Calculated properties

indium arsenate (No. 82) was studied in r²SCAN+rVV10, where its magnetic moment equals 0.00 μB per atom.

V2O5 (Fdd2) was studied in r²SCAN+rVV10, where its magnetic moment equals 0.00 μB per atom.

Within r²SCAN, KPaF6 (R-3) is found to have a magnetic moment of 0.00 μB per atom.

Within r²SCAN, Be3Si3VZr3 (No. 38) (remark: the magnetic order is undecided) is found to have a magnetic moment of 0.06 μB per atom.

CdHfRh2 (No. 225) was studied in PBEsol, where its magnetic moment equals 0.00 μB per atom.

NbNiP2 (Pnma) was studied in r²SCAN, where its magnetic moment equals 0.00 μB per atom.

Within PBEsol, potassium peroxydicarbonate (No. 2) is found to have a magnetic moment of 0.00 μB per atom.

Within r²SCAN, stannite Cu2HgS4Sn is found to have a magnetic moment of 0.00 μB per atom.

Bi3O2S2Cl (I4mm) was studied in r²SCAN+rVV10, where its magnetic moment equals 0.00 μB per atom.

Cu8Li15Si8 (No. 216) was studied in r²SCAN, where its magnetic moment equals 0.00 μB per atom.

Within r²SCAN, InPt2Y (No. 194) is found to have a magnetic moment of 0.00 μB per atom.

BaSnS3 (Pnma) was studied in HSE06+D3, where its magnetic moment equals 0.00 μB per atom.

Nb5Pd4As4 (I4/m) was studied in r²SCAN, where its magnetic moment equals 0.00 μB per atom.

ErGa2Zn2 (No. 139) was studied in r²SCAN (remark: 4f moments left out), where its magnetic moment equals 0.00 μB per atom.

Ga2Yb (No. 194) was studied in r²SCAN, where its magnetic moment equals 0.00 μB per atom.

Within r²SCAN, Ca3S5SnSr (No. 1) is found to have a magnetic moment of 0.00 μB per atom.

B2Na3O6Tb (No. 19) was studied in r²SCAN (remark: 4f moments left out), where its magnetic moment equals 0.00 μB per atom.

Within r²SCAN+rVV10, nepheline (AlNaO4Si) (No. 173) is found to have a magnetic moment of 0.00 μB per atom.

Within r²SCAN, KNb(BO3)2 (R-3) is found to have a magnetic moment of 0.00 μB per atom.

NaOH·2H2O (No. 8) was studied in r²SCAN+rVV10, where its magnetic moment equals 0.00 μB per atom.

B2NNi2Sr (No. 139) was studied in r²SCAN, where its magnetic moment equals 0.00 μB per atom.

Na2MgSn (P63/mmc) was studied in r²SCAN+rVV10, where its magnetic moment equals 0.00 μB per atom.

zirconium diarsenide (No. 62) was studied in r²SCAN+rVV10, where its magnetic moment equals 0.00 μB per atom.

ScFeC2 (P4/nmm) was studied in r²SCAN, where its magnetic moment equals 0.00 μB per atom.

Within r²SCAN, BaGeNaNi (No. 63) is found to have a magnetic moment of 0.00 μB per atom.

BPRh2Sr (No. 129) was studied in r²SCAN, where its magnetic moment equals 0.00 μB per atom.

Within PBEsol, Cd5La3Pt (No. 189) is found to have a magnetic moment of 0.00 μB per atom.

Within HSE06, BaS2O3 (Pnma) is found to have a magnetic moment of 0.00 μB per atom.

ScZrTc (P4/nmm) was studied in r²SCAN+rVV10, where its magnetic moment equals 0.00 μB per atom.

FO3Ti2 (No. 123) was studied in PBEsol, where its magnetic moment equals 0.00 μB per atom.

Within r²SCAN, Na2Pd3In (R-3m) is found to have a magnetic moment of 0.00 μB per atom.

Within vdW-DF-cx, TmOCl (R-3m) (remark: 4f moments left out) is found to have a magnetic moment of 0.00 μB per atom.